AlTiS3 in C2/m; r2SCAN+rVV10; ΔH<sub>f</sub>: -1.4 eV atom⁻¹
Ni<sub>4</sub>Ge<sub>3</sub>Si in P2<sub>1</sub>/m; r2SCAN; ρ: 7.71 g/cc; energy relative to competing phases: 21 meV per atom; atomisation energy per atom: 4.67 eV atom⁻¹; density of states at the Fermi level: 0.27 per eV per atom